Simulation summary

We ran HSE06 on TiTaZr$_{2}$O$_{8}$ (C222, orthorhombic) (remark: doubtful: the run may have ended in a false, metastable or unconverged electronic or spin state) and found that its calculated electronic band gap is 1.46 eV. We ran HSE06 on a (100)-oriented B11 AuTi surface (thickness t = 6.6 Å) and found that its calculated electronic band gap is 0.00 eV. When a (001)-oriented manganese fluorotitanate surface (Fm-3m, cubic) (thickness t = 4.0 Å) is calculated with HISS, the calculated electronic band gap is 5.25 eV. We ran HSE12 on a (100)-oriented Sc$_{2}$Se surface (Pnma, orthorhombic) (thickness t = 3.6 Å) (remark: doubtful) and found that its calculated electronic band gap is 0.40 eV. We ran HSE06 on a (010)-oriented NbTa$_{2}$P surface (Cmcm, orthorhombic) (thickness t = 9.6 Å) and found that its calculated electronic band gap is 0.00 eV. When a (001)-oriented Y$_{4}$CTe$_{2}$ surface (C2/m, monoclinic) (thickness t = 7.3 Å) is calculated with PBEsol, the calculated electronic band gap is 0.00 eV. We ran HSE06 on Ba2MgAsSb (Cmc21) and found that its calculated electronic band gap is 1.42 eV. When a (001)-oriented Co$_{3}$FeGe surface (Cmcm, orthorhombic) (thickness t = 7.9 Å) is calculated with HSE06, the calculated electronic band gap is 0.00 eV. When a (110)-oriented W$_{2}$VSi$_{6}$ surface (I4/mmm, tetragonal) (thickness t = 6.7 Å) is calculated with r2SCAN+SOC, the calculated electronic band gap is 0.00 eV. When a (110)-oriented GaCuPdIr surface (F-43m, cubic) (thickness t = 6.3 Å) is calculated with HISS, the calculated electronic band gap is 0.00 eV. We ran HISS on the (110) surface of RbK4F5 (C2/m) (10.8 Å film) and found that its calculated electronic band gap is 6.81 eV. When a (11-20)-oriented Nb$_{2}$TaC$_{2}$ surface (R-3m, rhombohedral) (thickness t = 6.3 Å) is calculated with HSE06, the calculated electronic band gap is 0.00 eV. We ran HSE06 on a (100)-oriented TaNa$_{2}$CsS$_{4}$ surface (I-42m, tetragonal) (thickness t = 7.2 Å) and found that its calculated electronic band gap is 3.67 eV. We ran HSE06 on SnInTa$_{6}$ (Pm-3, cubic) and found that its calculated electronic band gap is 0.00 eV. When a (10-10)-oriented Al$_{5}$Co surface (P-3m1, trigonal) (thickness t = 12.1 Å) is calculated with PBEsol+DMFT, the calculated electronic band gap is 0.00 eV. We ran PBEsol on a thin (10-10)-oriented layer of Mo$_{2}$VCsO$_{8}$ (with a thickness of about 15 Å) (remark: doubtful: the gap is so narrow that the bands may be crossed or inverted) and found that its calculated electronic band gap is 0.02 eV.